First-principles data

RhCl(PF₃) adsorbed on the Al/Rh termination of RhAl(110); rev-vdW-DF2 (remark: some starts fell apart, so it may be short-lived); shortest adsorbate-to-substrate Rh–Al bond distance: 2.39 Å; shortest Rh(adsorbate)–Rh(surface) bond length: 2.76 Å; shortest adsorbate-to-substrate Cl–Rh bond distance: 2.49 Å; Rh–Cl bond length in the adsorbate: 2.37 Å; Rh–P bond length in the adsorbate: 2.16 Å; F–P bond length in the adsorbate: 1.59 Å